| Compound | Symmetry | System | Method | Remark | Result |
|---|---|---|---|---|---|
| the reaction 5 AlH3(N(CH3)3)(g) + Ni(CH2CHCH2)2(g) → NiAl3(s) + 2 AlH2(CH2CHCH2)(g) + 5 N(CH3)3(g) + 11/2 H2(g) | - | - | optB88-vdW//rev-vdW-DF2 | this method missed its lab check, putting depositions too far uphill | ZPE-uncorrected reaction energy (electronic energies only) -0.03 eV; reaction free energy at 200 °C with each gas at 1 bar -4.36 eV; reaction free energy at 300 °C with each gas at 1 bar -5.19 eV; reaction free energy at 400 °C with each gas at 1 bar -6.02 eV |
| H-covered Ru(0001) (θ = 1 ML, fcc sites) | - | surface Ru atom (bonded to 2 H and 9 Ru; level with the adsorbate-free surface's top heavy atom) beside reacted SiH2(NHtBu)2 (turned into C8H23N2Si (with H from the slab, on Ru)), coverage = 0.63/nm2 | r2SCAN+rVV10 | other products may be lower | Ru-H bond length (min) 1.87 Å; maximum Ru–H bond length 1.88 Å; Ru-Ru bond length (min) 2.59 Å; max. Ru-Ru bond distance 2.71 Å |
| Co(CO)3(NO) adsorbed on Co/Si-terminated CoSi(100) precovered with 13.7 Si per nm² | - | 1.17 nm² cell | RPBE//rev-vdW-DF2 | the same calculation in rev-vdW-DF2 missed its lab check on clean surfaces; an adsorbed state may be short-lived; a pose with a barely broken bond is lower; it may split as it lands; the clean surface was searched harder than the layer | change in adsorbate binding energy from the clean surface (positive = weakened, negative = strengthened) 0.10 eV |
| [Hf(H$_{3}$SiO$_{4}$)$_{2}$(OH)$_{3}$(H$_{2}$O)]⁻ anion in water | - | octahedral, singlet, ligand bound by 2 O, protonated at O ×6; ligand, in any protonation state: silicate | B3LYP-D4/C-PCM with no outer waters | - | d(O–H) of the most positively charged hydrogen 0.971 Å; zero-point energy 410.6 kJ mol⁻¹; coordination number of the Hf center 6 |
| hydroxylated monoclinic ZrO$_{2}$ ($\bar{1}$11) facet with 4.5 μ-OH groups per nm² | - | C atom (bonded to 2 H and 2 C) of intact adsorbed Si(nPr)Cl3, coverage = 0.75/nm2 | r2SCAN ΔSCF on r2SCAN+rVV10 geometries | its lab check passed, but had no case like this; partly dissociated, with a bond stretched by over 18%; at best metastable, as a reacted form is lower; a bond of the surface opens | C 1s BE (vs. E$_{vac}$ of the adsorbate-free surface, one-point calibration to experiment) 289.20 eV |
| hydroxylated monoclinic HfO$_{2}$ (001) facet with 7.6 μ-OH groups per nm² | - | N atom (in C8H26N4Zr; bonded to 2 C and Zr; one of 2 alike) of reacted Zr(NMe2)4 (turned into C8H26N4Zr (with H2 from the slab, on O)), coverage = 0.95/nm2 | r2SCAN ΔSCF on r2SCAN+rVV10 geometries | its lab check passed, but had no case like this; other products may be lower | N 1s BE (vs. E$_{vac}$ of the adsorbate-free surface, one-point calibration to experiment) 403.07 eV |
| carbon-doped oxide (SiCOH) with one CH3 per Si (amorphous Si$_{22}$C$_{22}$O$_{33}$H$_{66}$ model) | - | reaction Si-CH3 + CH3OH → Si-OCH3 + CH4 of one molecule with one Si-CH3 bond, for one 1.84 Å Si–C bond selected for low transition-state energy, attacked Si coordinated by 3 O and 1 C, leaving C by 3 H and 1 Si, at 111°, 111° and 112° to the breaking bond | r2SCAN on r2SCAN+rVV10 geometries | not checked against measurements; the glass is a bond-switching model | reactant complex energy with respect to the isolated molecule and the empty glass -0.28 eV |
| an O vacancy in amorphous Sn-Zn oxide (Sn:Zn = 2:1) | - | mean over sites | r2SCAN + transition-state theory | a learned potential made the glass; not checked against measurements | log10 of the vacancy jump rate in Hz at 100 °C, lowest-barrier jump, charge state +2 5.1; log10 of the vacancy jump rate in Hz at 250 °C, lowest-barrier jump, charge state +2 7.4; log10 of the vacancy jump rate in Hz at 400 °C, lowest-barrier jump, charge state +2 8.8 |
| alpha-quartz SiO2 | P3221 | Ge on Si's site next to Sn on Si's site, net spin 1 μB at charge -1 and 0 μB at charge -2 | DFT-HSE06 | the same atoms are lower as another defect; such values missed their lab check | ΔE$_{rel}$ at q = -1, initial geometry q = -2 1.49 eV; S (q = -1, from the q = -2 geometry) 44; effective phonon energy ħΩ in charge state -1, along the -1/-2 configuration coordinate 28 meV; ΔE$_{rel}$ at q = -2, initial geometry q = -1 1.46 eV; S (q = -2, from the q = -1 geometry) 42; effective phonon energy ħΩ in charge state -2, along the -1/-2 configuration coordinate 29 meV |
| AuAl2 | Fm-3m | Cd migration by the vacancy mechanism, on Al's site, paired with a vacancy of Al, rich limits set by the pure elements or spontaneous vacancies, ignoring other compounds | DFT-r2SCAN | this method missed its lab check; diffusion in real samples may be far faster | activation energy of diffusion with equilibrium vacancies, Au-rich 2.17 eV; activation energy of diffusion with equilibrium vacancies, Al-rich 2.89 eV |
| amorphous InGaO_x (In/Ga = 2/1) | - | O atom (bonded to 2 In and 1 Ga; 2.89 Å from the defect) at an O vacancy holding two H (charge 0; as two H on metals; the missing O was bonded to 2 In and 1 Ga; nearest metals Ga at 1.9 Å, In at 2.0 Å, In at 2.1 Å, In at 3.4 Å and In at 3.8 Å) | DFT-r2SCAN | not checked against measurements; a learned potential made the glass; the structure isn't a minimum in HSE06; includes a lasting rearrangement of the glass; with the core hole its sign may differ | O 1s XPS binding energy shift (initial-state approximation) referenced to the mean of all O sites in the defect-free film -0.41 eV; O 1s BE shift (initial state only, same atom, defective minus pristine) -0.26 eV |
| thermal ALD of Pt on Pt(111) from Pt(CH3)2(cod), then HI, then H2 | - | doses: 10 Pa for 2 s then 100 Pa for 10 s then 100 Pa for 10 s, with 5 s purges, cod: 1,5-cyclooctadiene | a mean-field microkinetic model on rev-vdW-DF2 (worse than guessing on published processes) | this model missed its lab check; the precursor already loosens a ligand as it lands; the model has no sink for the precursor's carbon, so any that stays limits growth; no growth of Pt; that may be false, as this functional puts deposition too far uphill | net Pt gain per ALD cycle at a substrate temperature of 100 °C 0.00 atoms/nm² |